{"compound": "Ca6PdO8", "space_group": "Fm-3m", "system": "at 600 K", "method": "r2SCAN meta-GGA", "frequency ω at which the normalized cumulative κL of 100 nm grains reaches 50% [cm^-1]": 100, "frequency ω at which the normalized cumulative κL of 100 nm grains reaches 90% [cm^-1]": 275}
{"compound": "TiSnO4", "space_group": "Cm", "method": "r2SCAN meta-GGA", "remark": "signs depend on the cell's orientation", "piezoelectric modulus d11 [pC/N]": -2.8, "piezoelectric modulus d12 [pC/N]": 0.9, "piezoelectric modulus d13 [pC/N]": -0.1, "piezoelectric modulus d15 [pC/N]": 3.0, "piezoelectric modulus d24 [pC/N]": 0.5, "piezoelectric modulus d26 [pC/N]": -4.0}
{"compound": "Zn2CoO4", "space_group": "P4122", "method": "r2SCAN+U", "avg. on-site spring constant k of Zn [N/m]": 162, "avg. on-site spring constant k of Co [N/m]": 498, "avg. on-site spring constant k of O [N/m]": 221}
{"compound": "AlCrSnO6", "space_group": "P42nm", "system": "at 600 K", "method": "r2SCAN+U", "lattice thermal conductivity along the a axis [W m-1 K-1]": 4.7, "phonon thermal conductivity along b [W m-1 K-1]": 4.7, "lattice part of the thermal conductivity along c [W m-1 K-1]": 5.1}